formula; case; theory; remark; thermochemical threshold energy at 0 K [eV]
gas-phase dissociative ionization e⁻ + PHMe → PH + CH3⁺ + 2 e⁻; -; CCSD(T)//ωB97X-D3(BJ); not checked against measurements; 12.60
gas-phase dissociative electron attachment e⁻ + As(SiMe3)Cl2 → As(SiMe3)Cl + Cl⁻; -; ωB97M-V//ωB97X-D3(BJ); not checked against measurements; -0.34
electron-impact ion-pair formation from gas-phase SOF giving SF⁺ and O⁻; -; B2GP-PLYP-D3(BJ)//ωB97X-D3(BJ); not checked against measurements; 13.97
dissociative (e,2e) ionization of gas-phase TaF5(PH3) to PH3⁺ and neutral TaF5; -; r²SCAN-D4//ωB97X-D3(BJ); not checked against measurements; 10.23
gas-phase ion-pair formation e⁻ + SbH2Et → SbH2⁻ + C2H5⁺ + e⁻; -; r²SCAN-D4//ωB97X-D3(BJ); not checked against measurements; 9.03
gas-phase ion-pair formation e⁻ + ScMe2(OH) → ScMe(OH)⁺ + CH3⁻ + e⁻; -; ωB97M-V//ωB97X-D3(BJ); not checked against measurements; 8.90
the gas-phase dissociative ionization e⁻ + SiF(NCO) → Si(NCO) + F⁺ + 2 e⁻; -; r²SCAN-D4//ωB97X-D3(BJ); not checked against measurements; 23.74
the gas-phase dissociative ionization e⁻ + FeCl2(CO)2 → FeCl2(CO) + CO⁺ + 2 e⁻; -; B2GP-PLYP-D3(BJ)//ωB97X-D3(BJ); not checked against measurements; 14.56
O⁻ + Ge channel in DEA to gaseous GeO; -; CCSD(T)//ωB97X-D3(BJ); "not checked against measurements; an atom's spin-orbit lowering may be too small"; 5.40
the gas-phase dissociative ionization e⁻ + 4-ClC6H4NH2 → C6H4Cl (SMILES Clc1cc[c]cc1) + NH2⁺ + 2 e⁻; parent molecule: 4-chloroaniline; CCSD(T)//ωB97X-D3(BJ); -; 15.55
gas-phase ion-pair formation e⁻ + GaMe(NHtBu) → GaMe⁺ + NHtBu⁻ + e⁻; -; PBE0-D3(BJ)//ωB97X-D3(BJ); not checked against measurements; 8.97
dissociative (e,2e) ionization of gas-phase RuI(CO)2 to CO⁺ and neutral RuI(CO); -; ωB97M-V//ωB97X-D3(BJ); "not checked against measurements; a ground state's spin is unsure"; 16.17